Calculated properties

Calculations on SiClF<sub>2</sub> adsorbed on the (131) surface of C54-phase TiSi<sub>2</sub> with mixed Si/Ti termination (lattice parameters a < b < c) with rev-vdW-DF2 (remark: this method missed its lab check) yield a formation energy with HF(g), SiH<sub>4</sub>(g), HCl(g) and H<sub>2</sub>(g) as reference species of -5.07 eV.
With HISS, we obtain for Cl_O in amorphous In-Ga-Zn-O (In:Ga:Zn = 3:2:1) (oxygen position formerly bound to zinc (2.01 Å) and indium (2.04, 2.10 Å), electron chemical potential at the CBM, atomic references ½Cl<sub>2</sub> and ½O<sub>2</sub>) (remark: a learned potential made the glass; not checked against measurements; one site in one model; the ion has left its site, so it's more like an interstitial near a neutral vacancy) a defect formation energy, q = -1 of 2.41 eV.
Calculations on a SiHI<sub>2</sub> surface species on tetragonal MoSi<sub>2</sub>(110) with Mo and Si in the outermost layer with optB88-vdW//rev-vdW-DF2 (remark: the same calculation in rev-vdW-DF2 missed its lab check; some starts fell apart, so it may be short-lived) yield an E<sub>form</sub> (ref. HI(g), SiH<sub>4</sub>(g), H<sub>2</sub>(g)) of -3.89 eV.
With r2SCAN+rVV10//rev-vdW-DF2, we obtain for CH<sub>3</sub>CCHC adsorbed on the Co/Si termination of CoSi(100) (remark: the same calculation in rev-vdW-DF2 missed its lab check; the slab's lower magnetic state isn't used) an E<sub>form</sub> using CH<sub>4</sub> gas and H<sub>2</sub> gas as references of 4.52 eV.
With HISS, we obtain for the H2O/2OH defect from one additional water molecule in amorphous In-Ga-Zn-O (cation composition 3:1:2) (mean over sites beside voids, Fermi level at the conduction band minimum, against water vapour) (remark: a learned potential made the glass; not checked against measurements, and a related check on crystals missed; without dispersion) a formation energy (charge 0, as two hydroxyls) of -1.16 eV and a formation energy (charge 0, as a whole molecule) of -0.39 eV.
With optB88-vdW//rev-vdW-DF2, we obtain for adsorbed Mo(CH<sub>3</sub>)Cl<sub>3</sub> on Mo(111) (remark: the same calculation in rev-vdW-DF2 missed its lab check; some starts fell apart, so it may be short-lived) a formation energy w.r.t. Mo(s) + CH<sub>4</sub>(g) + HCl(g) + H<sub>2</sub>(g) of -5.59 eV.
Calculations on Cp adsorbed on Rh(111) precovered with 4.0 CO per nm² (in-plane cell area 1.01 nm²) with RPBE//rev-vdW-DF2 (remark: the same calculation in rev-vdW-DF2 missed its lab check on clean surfaces) yield an E<sub>form</sub> using CH<sub>4</sub> gas and H<sub>2</sub> gas as references of 5.49 eV and a change in E<sub>ads</sub> with respect to the pristine surface (positive = less strongly bound) of -0.05 eV.
Calculations on SiF<sub>2</sub>N(CH<sub>3</sub>)<sub>2</sub> on Si-terminated RhSi(011) (MnP prototype, axes b < a < c) with rev-vdW-DF2 (remark: this method missed its lab check) yield a formation energy against CH<sub>4</sub>(g), NH<sub>3</sub>(g), SiH<sub>4</sub>(g), HF(g) and H<sub>2</sub>(g) of -3.22 eV.
Calculations on an O vacancy in amorphous In-Ga-Zn oxide (In:Ga:Zn = 3:1:1) (mean over 4 sites with 4 In around the O site, Fermi level at the conduction band minimum, against ½O2) with HSE06 hybrid DFT (remark: a learned potential made the glass; not checked against measurements) yield a defect formation energy, q = +2 of 2.99 eV.
With HISS, we obtain for amorphous gallium zinc oxide (Ga:Zn = 1:1 in atomic ratio) with interstitial fluorine (fluoride site at q = -1, bond lengths F–Ga 1.87 Å and F–Zn 2.15 Å, E<sub>F</sub> at the CBM, referenced to ½F<sub>2</sub>) (remark: a learned potential made the glass; not checked against measurements; one site in one model) a defect formation energy, q = -1 of -4.64 eV.
Calculations on N_O in low-density a-InGaZnO<sub>4</sub> (5.24 g/cm³) (O site, bond lengths before defect formation: 1.82 Å to Ga, 1.90 Å to Zn, 2.11 Å to In, ε<sub>F</sub> at CBM, vs. ½N<sub>2</sub> and ½O<sub>2</sub>) with HISS (remark: a learned potential made the glass; not checked against measurements, and a related check on crystals missed; a single hole may be bound too weakly; one site in one model) yield a defect formation energy, q = 0 of 4.73 eV.
With rev-vdW-DF2, we obtain for adsorbed CH<sub>2</sub>NC on Cu(111) (remark: this method missed its lab check) an E<sub>form</sub> (ref. CH<sub>4</sub>(g), NH<sub>3</sub>(g), H<sub>2</sub>(g)) of 4.19 eV.
With DD-PBE0, we obtain for an O vacancy in amorphous In-Ga-Zn oxide (In:Ga:Zn = 2:1:3) (mean over sites, Fermi level at the conduction band minimum, against ½O2) (remark: a learned potential made the glass; not checked against measurements; some of its traps are shallow in r2SCAN, and may ionise in a larger cell) a defect formation energy, q = 0 of 3.45 eV.
With HSE06 hybrid DFT, we obtain for N on O's site in amorphous In-Ga-Zn oxide (In:Ga:Zn = 2:3:1) (at an O site originally bonded to Ga at 1.83 Å, Ga at 1.87 Å, In at 2.16 Å, Fermi level at the conduction band minimum, against ½N2 and ½O2) (remark: a learned potential made the glass; not checked against measurements, and a related check on crystals missed; one site in one model) a defect formation energy, q = +1 of 5.95 eV and a defect formation energy, q = -1 of 3.67 eV.
Calculations on cyclo[CCCH<sub>2</sub>CH<sub>2</sub>CHCCH<sub>2</sub>CH]* on Ir(211) with optB88-vdW//rev-vdW-DF2 (remark: the same calculation in rev-vdW-DF2 missed its lab check) yield an E<sub>form</sub> using CH<sub>4</sub> gas and H<sub>2</sub> gas as references of 6.22 eV.
Calculations on H atom adsorbed on Ru(0001) at a F precoverage of 9.8 nm⁻² (in-plane cell area 1.02 nm²) with r2SCAN+rVV10//rev-vdW-DF2 (remark: the same calculation in rev-vdW-DF2 missed its lab check on clean surfaces) yield a formation energy relative to H<sub>2</sub>(g) of -0.50 eV and a change in E<sub>ads</sub> with respect to the pristine surface (positive = less strongly bound) of 0.23 eV.